Computed values

r²SCAN predicts that ScTiFe4Si4 [Pmc2_1, #26] has a formation enthalpy of -0.53 eV per atom. r²SCAN gives Tl2Pd3S4 [Fddd, #70] (remark: the crystal is unstable) an exothermicity of the O2 uptake reaction of 4.36 eV per molecule. r²SCAN gives MnNiGa3 [P3m1, #156] a magnetic moment per atom of 0.66 μ_B/atom. r²SCAN predicts that UNF [P4/nmm] has a crystal density of 10.20 g/cm^3, an energy relative to competing phases of -63 meV atom⁻¹ and a crystal binding energy relative to isolated atoms of 6.48 eV per atom. In experiments on UNF (tetragonal), the density is 10.01 g/cm³ (powder, X-ray density). r²SCAN predicts that RbLiCd3S4 [Cm, #8] has a crystal density of 4.12 g/cm^3, an energy relative to competing phases of 23 meV atom⁻¹ and a crystal binding energy relative to isolated atoms of 2.95 eV per atom. r²SCAN gives CdPt3S4 [Pmmm, #47] a mean atomic volume of 20.6 Å3/atom. r²SCAN predicts that BaCu2Ge2 [C2/m, #12] has a crystal density of 6.27 g/cm^3, an energy relative to competing phases of 42 meV atom⁻¹, a crystal binding energy relative to isolated atoms of 3.85 eV per atom and a density of states at the Fermi energy of 0.39 per eV per atom. r²SCAN predicts that YThFe4Ge2Si2 [P4/mmm, #123] has a theoretical Eg of 0.00 eV. r²SCAN gives LiV2F6 [R3, #146] (remark: the magnetic order is undecided) a magnetic moment per atom of 0.56 μ_B/atom. GGA-PBE gives Rb3BiBr6 [R-3c, #167] a mean atomic volume of 43.5 Å3/atom. GGA-PBE predicts that MgNiPt2 [I4/mmm] has a maximum magnetic moment on an individual atom of 0.80 μB, a magnetisation μ0M of 0.22 T, a magnitude of the spin polarisation of the Fermi-level density of states of 70 % and an energetic preference for ferromagnetism over the lowest-lying alternative ordering of 1 meV per magnetic atom. LAK gives NpF4 [I422] a theoretical LAK direct–fundamental gap difference of 0.18 eV.